Task: estimate the rev-vdW-DF2//r2SCAN+rVV10 result for the reaction N-H* + TiI4 → N-TiI3* + HI on amorphous Si3N4 with 4.3 NH2 and 4.3 NH per nm² (1.16 nm² cell) (remark: r2SCAN+rVV10 missed its lab check on barriers; its edge-sharing tetrahedra may be unusually reactive; one patch of a glass that a learned potential made; the slab has a lower form).
Answer: activation barrier (from the adsorbed state) 0.47 eV, transition-state energy (relative to the separated reactants) -0.64 eV and largest barrier from a minimum on the path itself 0.77 eV

Task: estimate the HSE06-D3(BJ)//r2SCAN+rVV10 with a CCSD(T) cluster correction result for the reaction PH3(g) → PH2* + H* (dissociative adsorption) at two bonded surface atoms (bare Ge and bare Ge) on otherwise H-passivated Ge(110) surface (1.36 nm² simulation cell) (remark: r2SCAN+rVV10 missed its lab check on barriers).
Answer: activation barrier (from the adsorbed state) 1.04 eV, transition-state energy (relative to the separated reactants) 0.13 eV and reverse barrier 1.87 eV

Task: estimate the optB88-vdW//r2SCAN+rVV10 result for the reaction C3H9OSi* + H* → C3H10OSi at a full inhibitor layer of hexamethyldisilazane (bound by SiMe3(NHSiMe3) + H* → SiC3H9* + SiC3H11N; 2.7 per nm²) on amorphous Al2O3 surface bearing 7.2 OH groups per nm² (1.11 nm² periodic slab model) (remark: r2SCAN+rVV10 missed its lab check on layers' densities and losses; one patch of a glass that a learned potential made; the slab has a lower form).
Answer: activation barrier 0.40 eV, reaction energy (to the adsorbed products) 0.22 eV, reaction energy (to the separated products) 1.41 eV and desorption energy of the gaseous product 1.19 eV

Q: What does rev-vdW-DF2//r2SCAN+rVV10 give for the etch step (*Si)SiHCl2 → *SiH + SiCl2(g) (SiCl2 leaving) on Si(111):H (1 H per top Si) (lateral cell size: 1.15 nm²) (remark: r2SCAN+rVV10 missed its lab check on barriers)?
A: The activation barrier is 1.83 eV, the reverse barrier (from the adsorbed products) is 0.43 eV and the overall barrier (largest rise from any state to a later one, desorption included) is 1.83 eV.

Q: What does r2SCAN+rVV10 give for the reaction AsH3(g) + H* → AsH2* + H2(g) (exchange with a surface group; the two bonds swap partners) at a surface Ge atom next to Ge on hydrogen-covered silicon (001) 2×1 surface (2.36 nm² simulation cell) (remark: not checked against measurements)?
A: The activation barrier (from the adsorbed state) is 1.87 eV, the transition-state energy (relative to the separated reactants) is 1.69 eV, the reverse barrier (from the adsorbed products) is 2.20 eV and the overall barrier (largest rise from any state to a later one, desorption included) is 1.87 eV.

Task: estimate the RPBE//r2SCAN+rVV10 result for the etch step *MoOF3 + *F → MoOF4(g) (the Mo is an adatom, and takes F from the terrace) on Mo(110) with 0.9 F per nm² on its terrace (1.12 nm² cell) (remark: not checked against measurements; a lower path may exist; other bonds change too).
Answer: activation barrier 0.62 eV, reverse barrier (from the adsorbed products) 0.83 eV and overall barrier (largest rise from any state to a later one, desorption included) 2.67 eV

Q: What does rev-vdW-DF2//r2SCAN+rVV10 give for the reaction H* + H* → H2(g) (recombinative desorption) at neighbouring atoms of two dimers in one row (Si-H and Si-H) on H-covered Si(001)-(2×1) with one C atom as the other half of the first atom's dimer (2.36 nm² simulation cell) (remark: r2SCAN+rVV10 missed its lab check on barriers)?
A: The activation barrier is 2.14 eV, the reverse barrier (from the adsorbed products) is -0.10 eV and the overall barrier (largest rise from any state to a later one, desorption included) is 2.31 eV.

Task: estimate the rev-vdW-DF2//r2SCAN+rVV10 result for the etch step (*O)SiF3 + CH3F(g) → *OCH3 + SiF4(g) (CH3F breaking the last Si-O back bond; once the site has reacted with 2 HF) on hydroxylated (101) face of α-cristobalite (SiO2) bearing 4.9 Q³ silanols per nm² (lateral cell size: 1.63 nm²) (remark: r2SCAN+rVV10 missed its lab check on barriers; a higher saddle may lie on the way; the saddle covers only a later part of the step).
Answer: activation barrier (from the adsorbed state) 2.49 eV and transition-state energy (relative to the separated reactants) 2.15 eV